With GGA-PBEsol, we obtain for a (11-20) slab of CoPd2Ni4 in #160 (film thickness 3.9 Å) a work function of 4.7 eV.
Measurements on Cu2GeTe3 (phase not stated) find a formation enthalpy of -92 kJ/mol (298 K, EMF). Calculations on Cu2GeTe3 in Imm2 with HSE (remark: doubtful: it includes the strain energy of another functional's geometry) yield an energy of formation of -0.2 eV per atom.
Calculations on GaInSe3 in Cmc21 with TM yield a theoretical band gap of 1.3 eV.
Calculations on a (0001) slab of Cu3In2 in #164 (film thickness 5.4 Å) with HSE (remark: doubtful) yield a density of states within about 0.2 eV of the Fermi level of 0.382 states/eV per atom.
With AM05, we obtain for a neutral Zr-site vacancy in CrTi2ZrN4 in #139 (32-atom supercell) (remark: doubtful) a net spin moment of the cell of 9.952 μB.
With GGA-PBEsol, we obtain for InPS in #11 a volume of 20 Å³ per atom.
Calculations on VRh3 in Pm-3m with HSE yield a density of states within about 0.4 eV of the Fermi level of 0.425 states/eV per atom.
Calculations on a (001) slab of Tl2ReCl2Br4 in #12 (film thickness 11.8 Å) with SCAN+rVV10 (remark: not the ground state) yield an electron affinity of 4.7 eV.